{"compound": "an O vacancy near the interface of amorphous ZrO2 on amorphous Al2O3", "system": "1.1 Å into the amorphous Al2O3 from interface 2, at a site bonded to 2 Al + 1 Zr", "method": "r2SCAN meta-GGA", "remark": "one site in one model; a lower structure may be missing; the same calculation in HSE06 missed its lab check", "Fermi level above the amorphous ZrO2 VBM at which charge states +2 and 0 have equal formation energy [eV]": 3.22}